| Crystal | System | Functional | Remark | Electron injection barrier shift (positive = EWF increase) [eV] |
|---|---|---|---|---|
| O_i in an m-HfO2(001) stack with Ti3AlC(001) electrodes on both sides | 4.1 Å inside the electrode from interface 1, 7.5×10¹³ per cm² | LAK | one site in one model; only its sign was checked against measurements | -0.01 |
| H on O's site in a stack of orthorhombic Hf0.5Zr0.5O2 between W(001) electrodes with 6.0 more O per nm² | 1.2 Å from the electrode's outer plane at interface 1, at a site bonded to 1 W + 2 Zr, 7.5×10¹³ per cm² | LAK | one site in one model; the defect moves or rebonds away from this site; includes another atom's leaving its site; includes a wider rearrangement of the stack; only its sign was checked against measurements | -0.08 |